Computed values

r2SCAN+rVV10 run on C11H10N2O3 (P21/m) finished: electron mass (along a) = 1.3 m_e
r2SCAN+U run on Mn2O3F (Imma, no. 74) finished: electron mass (along b) = 0.40 m_e, electron mass (along c) = 0.74 m_e, electron mass (along a) = 0.95 m_e
r2SCAN+rVV10 run on RbAs (P212121, no. 19) finished: electron mass (along a) = 0.26 m_e, electron mass (along c) = 0.69 m_e, electron mass (along b) = 1.5 m_e
r2SCAN run on CsNdTa2O7 (P4/mmm, no. 123) finished: electron mass (in the ab plane) = 0.34 m_e
r2SCAN run on Pb2RuF8 (C2/m) finished: electron mass (along a) = 42 m_e
r2SCAN+rVV10 run on Cs3LaTm2Se6 (C2/m) finished: electron mass (along b) = 0.47 m_e, electron mass (at 6° from a) = 0.48 m_e, electron mass (at 6° from the normal to the ab plane) = 0.57 m_e
r2SCAN+rVV10 run on KIn2Br3 (I4/mmm) finished: electron mass (in the ab plane) = 0.27 m_e, electron mass (along c) = 0.77 m_e
r2SCAN run on Sr(BF4)2 (C2/m) finished: electron mass (at 8° from c) = 0.64 m_e, electron mass (along b) = 0.83 m_e, electron mass (at 8° from the normal to the bc plane) = 0.86 m_e
r2SCAN+rVV10 run on Ba2TeS (R-3m, no. 166) finished: electron mass (in the ab plane) = 0.41 m_e, electron mass (along c) = 0.44 m_e
r2SCAN+rVV10 run on C6H7BrN2O3Pb (P21/c, no. 14) finished: electron mass (along b) = 5.4 m_e, electron mass (along a) = 41 m_e
r2SCAN run on K2BaCe3O8 (R3m, no. 160) finished: electron mass (in the ab plane) = 42 m_e
r2SCAN run on Cs2Mo2O5(HAsO4)2·H2O (P-1) finished: electron mass (at 12° from [10−1]) = 39 m_e
r2SCAN run on YBiO4 (I41/a, no. 88) finished: electron mass (in the ab plane) = 0.39 m_e, electron mass (along c) = 0.45 m_e
r2SCAN+U+rVV10 run on TlMgTiBr6 (Cc, no. 9) finished: electron mass (along b) = 5.9 m_e, electron mass (at 9° from a) = 9.0 m_e, electron mass (at 9° from the normal to the ab plane) = 12 m_e
r2SCAN run on Na2TcF6 (P-3m1) finished: electron mass (in the ab plane) = 13 m_e
r2SCAN+rVV10 run on Ba3YInS6 (R-3c) finished: electron mass (in the ab plane) = 1.2 m_e, electron mass (along c) = 0.40 m_e
r2SCAN run on low-temperature monoclinic BaBiO3 (P21/c) finished: electron mass (at 13° from the normal to the bc plane) = 0.17 m_e, electron mass (at 13° from c) = 0.30 m_e, electron mass (along b) = 0.37 m_e
r2SCAN+U+rVV10 run on CsNaMnCl6 (P312) finished: electron mass (in the ab plane) = 9.9 m_e, electron mass (along c) = 9.1 m_e
r2SCAN run on ScAl2F9 (P-3m1, no. 164) finished: electron mass (in the ab plane) = 20 m_e
r2SCAN run on Li10Mg4O9 (P42/nmc, no. 137) finished: electron mass (in the ab plane) = 0.63 m_e, electron mass (along c) = 0.53 m_e
r2SCAN run on K2CeCu2S4 (C2/m, no. 12) finished: electron mass (along b) = 7.1 m_e
r2SCAN run on KBa3TaO6 (R-3c) finished: electron mass (in the ab plane) = 1.8 m_e, electron mass (along c) = 0.84 m_e
r2SCAN run on Li4RhSbO6 (C2, no. 5) finished: electron mass (at 3° from [101]) = 2.5 m_e, electron mass (along b) = 4.2 m_e, electron mass (at 3° from [10−1]) = 4.3 m_e
r2SCAN+rVV10 run on C12H28Cl2CuN4O2 (P-1) finished: electron mass (at 22° from a) = 34 m_e, electron mass (at 17° from the normal to the ac plane) = 46 m_e
r2SCAN run on Li3Cr2PuSe6 (C2/m) finished: electron mass (along [101]) = 0.83 m_e, electron mass (along b) = 1.4 m_e, electron mass (at 2° from [10−1]) = 2.6 m_e
r2SCAN+rVV10 run on tartaric acid (P-1, no. 2) finished: electron mass (at 4° from [011]) = 0.85 m_e, electron mass (at 6° from a) = 8.3 m_e, electron mass (at 25° from [01−1]) = 29 m_e
r2SCAN+rVV10 run on K2HoYTe4 (P2/m, no. 10) finished: electron mass (at 3° from the normal to the ab plane) = 0.76 m_e, electron mass (across that direction) = 0.44 m_e
r2SCAN+rVV10 run on C10H16O10Zn (P-1, no. 2) finished: electron mass (along b) = 1.0 m_e, electron mass (at 4° from a) = 3.6 m_e
r2SCAN run on AcHF4 (Cmcm, no. 63) finished: electron mass (along b) = 0.54 m_e, electron mass (along c) = 0.61 m_e, electron mass (along a) = 0.62 m_e
r2SCAN+U+rVV10 run on RbCuCrCl6 (C2) finished: electron mass (along b) = 8.9 m_e
r2SCAN run on magnesium thiogallate (I-4, no. 82) finished: electron mass (in the ab plane) = 0.30 m_e, electron mass (along c) = 0.34 m_e
r2SCAN run on Li4ZnReO6 (C2, no. 5) finished: electron mass (at 3° from a) = 2.0 m_e, electron mass (along b) = 5.4 m_e, electron mass (at 3° from the normal to the ab plane) = 9.7 m_e